Calculated properties

Fe$_{2}$Mn$_{3}$ (P4$_{1}$32) / DFT-r2SCAN / net magnetization: 1.51 μ_B/atom
Br$_{8}$PuRb$_{3}$Tl$_{3}$ (R$\bar{3}$m) / r2SCAN+rVV10 / net magnetization: 0.40 μ_B/atom
Cl$_{7}$Cs$_{3}$P (P4/mbm) / r2SCAN+rVV10 / net magnetization: 0.00 μ_B/atom
Fe3Al (Fm-3m) / DFT-r2SCAN / net magnetization: 1.86 μ_B/atom; vs experiment: saturation moment per atom = 1.3 μB
CrAt2 (C2/m) / r2SCAN+rVV10 / net magnetization: 0.00 μ_B/atom
CuO$_{2}$Ra (Cmcm) / DFT-r2SCAN / net magnetization: 0.00 μ_B/atom
Cu$_{3}$MnTe$_{4}$ (P$\bar{4}$3m) / r2SCAN+rVV10 / net magnetization: 0.00 μ_B/atom
Ni$_{4}$Pt$_{3}$ (R3) / DFT-r2SCAN / net magnetization: 0.64 μ_B/atom
EuI$_{4}$La (C2/c) / r2SCAN+rVV10 / net magnetization: 0.00 μ_B/atom
BaMnP$_{2}$Ru (I$\bar{4}$m2) / DFT-r2SCAN / net magnetization: 0.46 μ_B/atom
Cr$_{3}$FeNb$_{2}$ (R$\bar{3}$m) / DFT-r2SCAN / net magnetization: 0.00 μ_B/atom
Ba6AgSe2I3 (C2/m) / r2SCAN+rVV10 / net magnetization: 0.00 μ_B/atom